According to CHGNet 0.3.0 (machine-learned potential), Al3 Mo2 O12 W1 [C2/m] (remark: doubtful: the cells may differ in a second way, such as a distortion that only some of them made, so their differences needn't come from the stated change) has a mixing energy relative to WAlO₄ and MoAlO₄ in the Cmmm structure of -14.46 meV/atom.